{"compound": "α-cristobalite SiO2(101) with 4.9 F per nm²", "system": "etch step (*O)SiF3 + H(g) → *OH + SiF3(g) (H• breaking the last Si-O back bond, from the O side; once the site has reacted with 2 HF), 1.63 nm² cell", "method": "RPBE//r2SCAN+rVV10", "remark": "not checked against measurements; a better way to the gas may need less", "desorption energy of the gas-phase product [eV]": -0.09}